Crystal, Space group, Theory, Result
InHfS2, R3m, r2SCAN meta-GGA, n(In 5s) per atom summed over filled states 1.6; normalized first moment of the occupied In 5s projected density of states about E_F -4.27 eV; n(In 5p) per atom summed over filled states 1.3; n(Hf 5d) per atom summed over filled states 2.8; n(S 3p) per atom summed over filled states 4.6; normalized first moment of the occupied S 3p projected density of states about E_F -4.31 eV
hexagonal indium tantalum sulfide (InTa4S8), P6_3/mmc, r2SCAN meta-GGA, n(In 5s) per atom summed over filled states 1.9; normalized first moment of the occupied In 5s projected density of states about E_F -2.97 eV; n(In 5p) per atom summed over filled states 0.8; n(Ta 5d) per atom summed over filled states 3.9; n(S 3p) per atom summed over filled states 4.4; normalized first moment of the occupied S 3p projected density of states about E_F -3.50 eV
tetragonal sodium cerium copper fluoride (NaCeCu2F8), I422, r2SCAN+U, n(F 2p) per atom summed over filled states 5.6; occupied F 2p band centre relative to the VBM -5.43 eV
HgCdTe2, Cm, r2SCAN+rVV10, n(Hg 5d) per atom summed over filled states 10; occupied Hg 5d band centre relative to the VBM -6.83 eV; n(Cd 4d) per atom summed over filled states 10; occupied Cd 4d band centre relative to the VBM -8.53 eV; n(Te 5s) per atom summed over filled states 1.9; occupied Te 5s band centre relative to the VBM -11.11 eV
tetragonal intermetallic Cu5ZnGa2, P4/mmm, r2SCAN meta-GGA, n(Ga 4p) per atom summed over filled states 3.1; normalized first moment of the occupied Ga 4p projected density of states about E_F -4.02 eV
monoclinic lanthanum yttrium oxide (LaY3O6), C2, r2SCAN meta-GGA, n(La 5d) per atom summed over filled states 1.2; occupied La 5d band centre relative to the VBM -1.91 eV; n(La 4f) per atom summed over filled states 0.2; occupied La 4f band centre relative to the VBM -0.98 eV; n(Y 4d) per atom summed over filled states 1.2; occupied Y 4d band centre relative to the VBM -1.89 eV
trigonal Zn5Te4Se, P3m1, r2SCAN+rVV10, n(Se 4p) per atom summed over filled states 5.1; occupied Se 4p band centre relative to the VBM -3.10 eV
tetragonal intermetallic La2Pd3AuGa4, P-4m2, r2SCAN meta-GGA, n(Au 5d) per atom summed over filled states 9.5; normalized first moment of the occupied Au 5d projected density of states about E_F -5.14 eV; n(Ga 4s) per atom summed over filled states 1.2; normalized first moment of the occupied Ga 4s projected density of states about E_F -6.51 eV; n(Ga 4p) per atom summed over filled states 2.1; normalized first moment of the occupied Ga 4p projected density of states about E_F -2.68 eV
HfPd12Sn3, P4/mmm, r2SCAN meta-GGA, n(Sn 5p) per atom summed over filled states 2.4; normalized first moment of the occupied Sn 5p projected density of states about E_F -4.40 eV
Y3PtAu2, P4/mmm, r2SCAN meta-GGA, n(Y 4d) per atom summed over filled states 2.1; normalized first moment of the occupied Y 4d projected density of states about E_F -2.74 eV; n(Pt 5d) per atom summed over filled states 9.0; normalized first moment of the occupied Pt 5d projected density of states about E_F -3.40 eV; n(Au 5d) per atom summed over filled states 9.6; normalized first moment of the occupied Au 5d projected density of states about E_F -5.08 eV
tetragonal cobalt platinum tantalum oxide (CoPtTaO6), P4_2nm, r2SCAN+U, n(O 2p) per atom summed over filled states 4.9; occupied O 2p band centre relative to the VBM -3.89 eV
triclinic lanthanum iron gallium oxide (La4FeGa3O12), P-1, r2SCAN+U, n(Ga 4s) per atom summed over filled states 0.5; occupied Ga 4s band centre relative to the VBM -6.18 eV; n(Ga 4p) per atom summed over filled states 0.7; occupied Ga 4p band centre relative to the VBM -3.89 eV; n(O 2p) per atom summed over filled states 4.9; occupied O 2p band centre relative to the VBM -2.26 eV
monoclinic KEuPSe4, P2_1/m, r2SCAN+rVV10, n(K 3p) per atom summed over filled states 6.0; occupied K 3p band centre relative to the VBM -15.11 eV; n(Eu 5d) per atom summed over filled states 1.4; n(Eu 4f) per atom summed over filled states 6.9; occupied Eu 4f band centre relative to the VBM -0.07 eV; n(P 3p) per atom summed over filled states 2.9
monoclinic intermetallic Ba5Ag2, C2/c, r2SCAN meta-GGA, n(Ba 5p) per atom summed over filled states 6.0; normalized first moment of the occupied Ba 5p projected density of states about E_F -14.66 eV; n(Ag 4d) per atom summed over filled states 9.9; normalized first moment of the occupied Ag 4d projected density of states about E_F -4.93 eV
monoclinic C16H12N2O, P2_1, r2SCAN+rVV10, n(N 2p) per atom summed over filled states 3.1; occupied N 2p band centre relative to the VBM -5.07 eV
CoMnTeO6, P42nm, r2SCAN+U, n(Co 3d) per atom summed over filled states 7.1; occupied Co 3d band centre relative to the VBM -2.46 eV; n(Mn 3d) per atom summed over filled states 4.8; occupied Mn 3d band centre relative to the VBM -4.62 eV; n(Te 5s) per atom summed over filled states 0.7; occupied Te 5s band centre relative to the VBM -10.62 eV
tetragonal Ti2CrNiRh2Al2, P-4m2, r2SCAN meta-GGA, n(Ti 3d) per atom summed over filled states 2.8; normalized first moment of the occupied Ti 3d projected density of states about E_F -2.58 eV; n(Cr 3d) per atom summed over filled states 5.2; normalized first moment of the occupied Cr 3d projected density of states about E_F -2.26 eV; n(Ni 3d) per atom summed over filled states 8.9; normalized first moment of the occupied Ni 3d projected density of states about E_F -2.42 eV
trigonal thallium manganese vanadium fluoride (Tl3MnV2F9), P-3m1, r2SCAN+U, n(V 3d) per atom summed over filled states 3.4; occupied V 3d band centre relative to the VBM -0.70 eV; n(F 2p) per atom summed over filled states 5.7; occupied F 2p band centre relative to the VBM -6.03 eV
monoclinic La6Au2CN, P2_1/c, r2SCAN meta-GGA, n(La 5d) per atom summed over filled states 2.0; normalized first moment of the occupied La 5d projected density of states about E_F -1.71 eV; n(La 4f) per atom summed over filled states 0.2; normalized first moment of the occupied La 4f projected density of states about E_F -1.68 eV; n(Au 5d) per atom summed over filled states 9.5; normalized first moment of the occupied Au 5d projected density of states about E_F -4.79 eV
rhombohedral intermetallic Rh3AgIn4, R-3m, r2SCAN meta-GGA, n(In 5p) per atom summed over filled states 2.1; normalized first moment of the occupied In 5p projected density of states about E_F -4.01 eV
Zr2Sn, P4/nmm, r2SCAN meta-GGA, n(Zr 4d) per atom summed over filled states 3.1; normalized first moment of the occupied Zr 4d projected density of states about E_F -1.53 eV; n(Sn 5s) per atom summed over filled states 1.3; normalized first moment of the occupied Sn 5s projected density of states about E_F -7.85 eV; n(Sn 5p) per atom summed over filled states 3.1; normalized first moment of the occupied Sn 5p projected density of states about E_F -2.57 eV
tetragonal intermetallic Cr2CoPd9, P4/mmm, r2SCAN meta-GGA, n(Cr 3d) per atom summed over filled states 4.8; normalized first moment of the occupied Cr 3d projected density of states about E_F -1.83 eV; n(Co 3d) per atom summed over filled states 7.5; normalized first moment of the occupied Co 3d projected density of states about E_F -2.73 eV; n(Pd 4d) per atom summed over filled states 9.3; normalized first moment of the occupied Pd 4d projected density of states about E_F -2.81 eV
orthorhombic intermetallic Mg3In2Sn, Cmmm, r2SCAN meta-GGA, n(In 5s) per atom summed over filled states 1.6; normalized first moment of the occupied In 5s projected density of states about E_F -5.28 eV; n(In 5p) per atom summed over filled states 2.7; normalized first moment of the occupied In 5p projected density of states about E_F -3.04 eV; n(Sn 5s) per atom summed over filled states 1.8; normalized first moment of the occupied Sn 5s projected density of states about E_F -7.24 eV
MnFe2CuN, P4/mmm, r2SCAN meta-GGA, n(Mn 3d) per atom summed over filled states 5.6; normalized first moment of the occupied Mn 3d projected density of states about E_F -2.84 eV; n(Fe 3d) per atom summed over filled states 6.6; normalized first moment of the occupied Fe 3d projected density of states about E_F -2.90 eV; n(Cu 3d) per atom summed over filled states 9.7; normalized first moment of the occupied Cu 3d projected density of states about E_F -3.08 eV